Computed values

Formula, Space group, Case, Functional, Remark, Result
gaseous MnMe2, -, name: dimethylmanganese, binary-encounter-Bethe (BEB) theory on Hartree-Fock orbitals with an ωB97M-V threshold, not checked against measurements; its ionization threshold is unsure; Hartree-Fock's electronic state may differ from DFT's, electron collisional ionisation rate coefficient in a Maxwellian plasma with kT_e = 2 eV 3.2e-16 m³/s; electron collisional ionisation rate coefficient in a Maxwellian plasma with kT_e = 3 eV 2.4e-15 m³/s; electron collisional ionisation rate coefficient in a Maxwellian plasma with kT_e = 5 eV 1.5e-14 m³/s; electron collisional ionisation rate coefficient in a Maxwellian plasma with kT_e = 10 eV 7.2e-14 m³/s
monoclinic HfO2, "P21/c, monoclinic", "O(i)–O(i) center, lowest-energy configuration for each charge state", hybrid DFT (HSE06), not checked against measurements, (+2/+1) charge transition level above the VBM 1.15 eV; rate of change with pressure of E_T − E_V for the (+2/+1) level 0 meV/GPa; linear pressure coefficient of E_CBM − ε(+2/+1) 0 meV/GPa
Ni(tmeda) adsorbed on Al/Ni-terminated NiAl(110), -, tmeda: tetramethylethylenediamine, rev-vdW-DF2, this method missed its lab check, "energy of formation from Ni(s), CH4(g), NH3(g) and H2(g) 4.72 eV"
BHBr(ads) → BBr(ads) + H(ads) on the W(110) surface, -, -, harmonic transition-state theory on rev-vdW-DF2, this method missed its lab check on barriers, "base-10 logarithm of the forward reaction rate constant in s⁻¹ at 200 °C 10.4; base-10 logarithm of the forward reaction rate constant in s⁻¹ at 300 °C 10.9; base-10 logarithm of the forward reaction rate constant in s⁻¹ at 400 °C 11.2; log10 of the reverse rate constant in s⁻¹ at 300 °C, per site at unit coverages 9.4"
bare TiN(100) surface, -, "reaction [C4H9O3P]H* + MoOCl4 → [C4H9O3P]MoOCl3* + HCl at a full inhibitor layer of butylphosphonic acid (bound by BuPO3H2 → PC4H10O3* + ½ H2; 5.6 per nm²), 10 Pa gas pressure, 1.78 nm² cell", transition-state theory on r2SCAN+rVV10, "not checked against measurements; each molecule is taken to wait as the bound ion; from a constrained structure, not a true saddle; its electronic state is in doubt; the adsorbed precursor is ionized, so this holds only at about one per cell; with estimated vibrations", "log10 of the first-order pre-exponential factor for reaction of the adsorbed species in s⁻¹ at 400 °C 10.9; log10 k_fwd (k_fwd in s⁻¹, adsorbed reactant) at 400 °C -35.0"
alpha-Al2O3, R-3c, "F on O's site next to N on O's site, in its lowest form at each charge", DFT (r2SCAN), its two charges lie on unlike sites or axes; not checked against measurements, (+1/0) charge transition level above the VBM 1.65 eV; rate of change with pressure of E_T − E_V for the (+1/0) level 0 meV/GPa; linear pressure coefficient of E_CBM − ε(+1/0) 50 meV/GPa
rearranged OH-terminated amorphous SiO2 after adsorption of 4.1 HCl/nm², -, "reaction HCl(g) → HCl(surface, split or whole), simulation cell with a 1.45 nm² cross-section parallel to the surface", RPA@PBEsol//r2SCAN+rVV10, "not checked against measurements; a rebuilt layer, which a real surface needn't reach; one patch of a glass that a learned potential made", average ΔE of reaction over the coverage range from zero to the present coverage -0.32 eV
NaTaO3 (perovskite), -, "(001) film at -3% biaxial strain, space group Pna21, pseudocubic axes a ≤ b, single domain at 0 K and fixed strain", r2SCAN+rVV10 with PBEsol's Born charges and ε∞, "this method missed its lab check; seems to include a switch that may be irreversible; the cell is polar, so this may be a frozen ferroelectric's response; r2SCAN+rVV10 missed a lab check of how strain shifts anatase's soft mode; the soft mode is very sensitive to the pseudopotentials", induced OOP polarization at 1 MV/cm (dielectrically softer sense) 39.94 μC/cm2; stored energy density at an out-of-plane field of 1 MV/cm in the softer direction 2.95 J/cm³
electron-attachment-induced cleavage of vapor-phase SiClBr2 into neutral SiBr2 and the atomic chlorine anion, -, -, PBE0-D3(BJ)//ωB97X-D3(BJ), not checked against measurements, "E_th (thermochemical, 0 K) -0.51 eV"
dissociative ionization of gas-phase O3 by electron impact to give O2⁺ + O + 2e⁻, -, parent molecule: ozone, ωB97M-V//ωB97X-D3(BJ), spin-contaminated, "E_th (thermochemical, 0 K) 12.93 eV"
N2H4* on Ru(0001), -, -, rev-vdW-DF2, -, nearest surface Ru distance from adsorbate N 2.19 Å; intra-adsorbate N–H bond length 1.03 Å; d_N–N of the adsorbed species 1.48 Å
"H-covered Si(111) at 15.6 H atoms/nm², starting from the clean (2×2) reconstruction with adatoms and rest atoms", -, "removal of one surface atom as SiH4(g), simulation cell with a 1.53 nm² cross-section parallel to the surface", RPBE//r2SCAN+rVV10, "not checked against measurements; a rebuilt layer, which a real surface needn't reach; an upper bound", "energy required for removal at the least strongly held site found, any ligands being taken from the surface 0.22 eV"
Cl substituting for Al at the (211) twin boundary in θ-CuAl2, -, one solute atom per 0.74 nm², DFT (r2SCAN), not checked against measurements; the solute relaxes over 1 Å off that site, min E_seg vs. substitutional solute in bulk CuAl2 (E_seg < 0: segregation favored) -0.69 eV
underdense amorphous InGaZnO4 of density 5.53 g/cm³, -, "O atom (bonded to 2 In, 1 Ga and 1 Zn; 3.98 Å from the defect) at interstitial H (charge +1; as a hydroxyl; nearest metals Ga at 2.3 Å, In at 2.8 Å, In at 2.9 Å, In at 3.2 Å and In at 3.3 Å)", LAK on r2SCAN geometries, such values missed their lab check; a learned potential made the glass, oxygen-17 quadrupolar coupling C_Q -1.92 MHz
the reaction CH2NH2* → CH2* + NH2* on Co/Si-terminated CoSi(100), -, -, optB88-vdW//rev-vdW-DF2, not checked against measurements, "reaction energy relative to isolated adsorbed species, without coadsorbate interactions -0.34 eV"
reaction Ru(CO)3(PF3)(g) + e⁻ → Ru(CO)3⁺(g) + PF3(g) + 2e⁻, -, -, PBE0-D3(BJ)//ωB97X-D3(BJ), not checked against measurements, "E_th (thermochemical, 0 K) 9.22 eV"
sinoite (Si2N2O), -, "Cu(Si) center, charge 0, spin 3/2, about C1 symmetry, nucleus: Cu with 1 O at 1.81 Å and 3 N at 1.87 to 1.89 Å, part of the defect and with the most spin", hybrid DFT (HSE06), "transition-metal guests' couplings missed their lab check; much of the isotropic part may be the PAW potential's error; the orbital term is left out, and may be large", ⁶³Cu isotropic hyperfine constant -151 MHz
one Pt atom on free-standing graphene with a divacancy whose 4 rim atoms each carry one H, -, -, r2SCAN+rVV10, "this method missed its lab check; the highest hop lies on one face, not in the crossing", "energy at the penetration transition state, referenced to the free atom -1.46 eV; E_f of the penetration transition state (μ_Pt = bulk Pt) 4.65 eV; energy relative to an adatom on the pristine sheet at the transition state for passing through 0.29 eV"
L12 Al3Sc(111) / about 5 Å of melt-quenched TaN / L12 Al3Sc(111) junction, -, "mean of 3 small samples, listed from the bottom up, close-packed rows parallel, the two leads aligned", DFT (r2SCAN), this method missed its lab check; a learned potential made the glass; the film has reacted with the leads, rigid work of separation at the weakest rigid cut 2.64 J m⁻²
halite-type AlN with chromium replacing 8.33% of the host cations, -, "no applied stress, one SQS realization with cell contents Al44Cr4N48", DFT (PBEsol), the same calculation in r2SCAN+rVV10 missed its lab check; an electronic state is unsure, total energy relative to the wurtzite structure 70.9 meV per formula unit
one Cl atom replacing one Si atom 4.1 Å under the Si-terminated (10-12) face of NbSi2, -, -, RPBE on rescaled rev-vdW-DF2 geometries, the same calculation in rev-vdW-DF2 missed its lab check on pure metals, "reaction energy for substituting Cl for Si, consuming HCl(g) and yielding ½ H2(g) and Si(s) 3.44 eV"
orthorhombic Co2P, "Pnma, orthorhombic", -, optB88-vdW//rev-vdW-DF2, not checked against measurements; a lower electronic state may exist, "formation enthalpy at 298 K including harmonic vibrational contributions, with solid Co and black phosphorus as reference states -0.463 eV/atom"
"isolated Ga atom dissolved in a-SiOC (9% C, no H)", -, "ensemble mean over amorphous models, lowest-energy site in each", r2SCAN+rVV10 on r2SCAN geometries, not checked against measurements; the glass is a bond-switching model; charge or spin leaves the guest in some cells, (+2/+1) charge transition level above the VBM 0.34 eV
wz-Al0.75Sc0.25N with a cation-site Y concentration of 8.33%, -, "no applied stress, one SQS realization with cell contents Al32Sc12Y4N48", DFT (r2SCAN), -, basal-plane static dielectric constant at fixed strain 9.75; ε_33^S (static) 13.32